1. trigonal Al3N2As (P3m1): DFT (PBE) ρλ along the c-axis 26.25 10⁻¹⁶ Ω m²
2. trigonal ordered Ga0.75Al0.25N (P3m1), biaxially strained by +2% in the (0001) plane: GFN1-xTB (tight binding) lowest zone-centre optic mode frequency (negative when imaginary) 71.75 1/cm
3. rhombohedral silver tantalum niobium oxide Ag2TaNbO6 (R3): DFT (PBEsol) average volume per atom 12.0 Å³/atom
4. InB2N3 (P3m1), -3.6% uniaxial strain along [0001]: DFT (PBEsol) lattice constant a 2.874 Å, unit cell dimension c 14.26 Å, theoretical density 5.811 g/cc, mean NN distance 1.598 Å, shortest B–X distance (X in the first shell) 1.437 Å, longest center-to-vertex distance in the B coordination polyhedron 1.729 Å
5. Sc2O2S (P63/mmc), +0.5% uniaxial strain along [1-100]: rSCAN hole effective mass (harmonic mean over directions) 0.927 m₀
6. tetragonal CsPbFBr2 (P4/mmm): SevenNet-l3i5 (machine-learned potential) lowest zone-centre optic mode frequency (negative when imaginary) 15.47 1/cm
7. cubic cesium silver molybdenum sulfide CsAgMoS4 (F-43m): r2SCAN meta-GGA average volume per atom 43.9 Å³/atom
8. BaMgAs (I4/mmm): DFT (PBEsol) (remark: doubtful: it relaxed to a cell whose proportions differ from the given one's by over 8%; without LO-TO splitting) ω_max(Γ) 278 1/cm